Simulation summary

Q: What does r2SCAN+U shifted to the HSE06 gap give for Mn₃Rb₄F₁₀ in I4/mmm?
A: The zero-frequency electronic refractive index is 1.49, the high-frequency dielectric constant ε∞ is 2.22, the RI at 589 nm is 1.50, the long-wavelength refractive-index anisotropy is 0.001, the birefringence Δn at 589 nm is 0.001 and the Abbe value is 79.

Q: What does r2SCAN shifted to the HSE06 gap give for BaLi₄N₂ in I4₁/amd?
A: The zero-frequency electronic refractive index is 2.39, the high-frequency dielectric constant ε∞ is 5.72, the RI at 589 nm is 2.82, the long-wavelength refractive-index anisotropy is 0.185, the birefringence Δn at 589 nm is 0.592 and the direct absorption edge (α = 1 μm⁻¹) is 2.03 eV.